First-principles data

Crystal  Space group  Case  Functional  Remark  Seebeck coefficient (1e+18 cm⁻³ doping, 300 K) [μV/K]  Seebeck coefficient (1e+19 cm⁻³ doping, 300 K) [μV/K]  Seebeck coefficient (1e+20 cm⁻³ doping, 300 K) [μV/K]  Seebeck coefficient (1e+21 cm⁻³ doping, 300 K) [μV/K]
ordered Sr0.75Ca0.25TiO3  C2  valence-band holes  HSE06 + spin-orbit coupling  -  721  523  328  149
Au2O7Se2  Pba2  valence-band holes  r²SCAN + spin-orbit coupling  The undoped crystal's own electrons and holes change the coefficient by 10 μV/K or more up to 10¹⁸ per cm³ at 900 K, and the second set's often at heavier doping and lower temperature too. Those values hang on the gap, and on giving electrons and holes the same relaxation time. r2SCAN usually makes a gap too narrow. HSE06 gives these bands a gap of 3.03 eV; The holes are so heavy that they may hop rather than move in bands, which the calculation assumes  804  605  406  206